First-principles data

Q: What does DFT-r2SCAN give for the Sn–N complex (Sn_In–N_O) in monoclinic InGaZnO4 (P2/m) (ordered cations, In site: 6 O, ⟨d⟩ = 2.19 Å, O site: 1 Ga + 3 In, ⟨d⟩ = 2.15 Å, M = 1 μB (q = +3) and 2 μB (q = +2), metastable state for q = +2) (remark: it has rearranged away from the named sites; one charge is never the lowest (negative U); the pair isn't bound at some charges; such energies were too low in their lab check)?
A: The vertical photoionisation energy for electron release from charge state +2 is 1.32 eV and the vertical emission energy for radiative hole capture at charge state +2 is 0.47 eV.

Q: What does DFT-r2SCAN give for the H–Nb complex (H_i–Nb_Hf) in m-HfO2 (net magnetization 1 μB (q = +1), 0 μB (q = 0), metastable geometry for q = +1) (remark: a lower electronic state was found; such energies were too low in their lab check)?
A: The vertical photoionisation energy for electron release from charge state 0 is 4.41 eV.

Task: estimate the DFT-r2SCAN result for Ir on the In site in c-In2O3 (In site, CN = 6 (O), d_avg = 2.18 Å, M = 1 μB (q = +1), 0 μB (q = 0)) (remark: such energies were too low in their lab check).
Answer: vertical photoionisation energy for electron release from charge state 0 0.72 eV

Q: What does HISS give for the vacancy–C complex (V_Ga–C_As) in zinc-blende GaAs (F-43m) (net magnetization 0 μB (q = 0), 1 μB (q = -1), metastable geometry for q = -1) (remark: the same atoms are lower as another defect; the pair isn't bound at some charges; such values missed their lab check)?
A: The vertical photoionisation energy for electron release from charge state -1 is 0.78 eV and the vertical emission energy for radiative hole capture at charge state -1 is 0.94 eV.

Q: What does DFT-r2SCAN give for Zn on the Y site in cubic Y2O3 (Ia-3) (Y site, CN = 6 (O), d_avg = 2.28 Å, M = 0 μB (q = -1), 1 μB (q = -2)) (remark: it has rearranged away from the named sites; one charge is never the lowest (negative U); one charge would lose its carrier to a band; such energies were too low in their lab check)?
A: The vertical photoionisation energy for electron release from charge state -2 is 1.60 eV.

Q: What does DFT-r2SCAN give for Mg on the Zr site in monoclinic ZrO2 (total magnetic moment 1 μB for q = -1 and 0 μB for q = -2) (remark: one charge is never the lowest (negative U); the host also self-traps holes; such energies were too low in their lab check)?
A: The vertical optical transition energy for hole ionization at q = -1 is 1.46 eV.

Q: What does DD-r²SCAN give for P on the Al site in wurtzite AlN (total magnetic moment 0 μB for q = 0 and 1 μB for q = -1) (remark: one charge is never the lowest (negative U); such values missed their lab check)?
A: The vertical photoionisation energy for electron release from charge state -1 is 3.34 eV and the vertical emission energy for radiative hole capture at charge state -1 is 3.30 eV.

Task: estimate the DD-r²SCAN result for the H–Al complex (H_i–Al_Si) in β-Si3N4 (net magnetization 0 μB (q = 0), 1 μB (q = -1), metastable geometry for q = 0) (remark: a lower electronic state was found; one charge is never the lowest (negative U); such values missed their lab check).
Answer: vertical photoionisation energy for electron release from charge state -1 6.72 eV and vertical emission energy for radiative hole capture at charge state -1 0.23 eV

Q: What does DFT-HSE06 give for the H–Ta complex (H_i–Ta_Hf) in HfZrO4 (Pc) (net magnetization 1 μB (q = +1), 0 μB (q = 0), metastable geometry for q = +1) (remark: one charge is never the lowest (negative U); a lower electronic state was found; such energies were too low in their lab check)?
A: The vertical photoionisation energy for electron release from charge state 0 is 5.00 eV.

Task: estimate the DFT-HSE06 result for the vacancy–N complex (V_Ga–N_O) in monoclinic Ga2O3 (mean bond lengths 1.84 Å to the 4 O neighbours of the Ga site and 1.87 Å to the 3 Ga neighbours of the O site, net magnetization 1 μB at charge -1 and 0 μB at charge -2, metastable configuration of charge -2) (remark: one charge is never the lowest (negative U); such energies were too low in their lab check).
Answer: vertical photoionisation energy for electron release from charge state -2 2.08 eV

Task: estimate the DFT-r2SCAN result for the H–Al complex (H_i–Al_Si) in alpha-quartz SiO2 (P3221) (total magnetic moment 1 μB for q = -1 and 0 μB for q = -2) (remark: one charge is never the lowest (negative U); the pair isn't bound at some charges; such energies were too low in their lab check).
Answer: vertical photoionisation energy for electron release from charge state -2 3.97 eV and vertical emission energy for radiative hole capture at charge state -2 2.64 eV